compound  case  theory  remark  initial-state N 1s XPS shift produced by the defect at a single atomic site 2.9 Å from its center [eV]  initial-state N 1s XPS shift produced by the defect at a single atomic site 3.0 Å from its center [eV]  initial-state O 1s XPS shift produced by the defect at a single atomic site 3.3 Å from its center [eV]  initial-state Ga 2p core-level shift (CLS) in binding energy due to the defect for a single atom at 3.4 Å from its centre (lower in value of 2 inequivalent sites there) [eV]  initial-state Ga 2p BE shift due to the defect for the atom with the higher of 2 distinct values 3.4 Å from its center [eV]  initial-state Ga 2p XPS shift produced by the defect at a single atomic site 3.5 Å from its center [eV]
SiO2 on the polar faces of GaN  Ga dangling bond (backed by three N) with added O (charge -1; 0.2 Å into the GaN from the interface at the Ga face (0001) of GaN; nearest its centre are Ga at 1.0 Å, O at 1.0 Å and N at 2.1 Å) in a stack  PBEsol on HSE06 geometries  atoms' shifts narrowly missed their lab check; one small model of the interface  -0.03  -1.27  -0.51  -0.62  -0.47  -0.57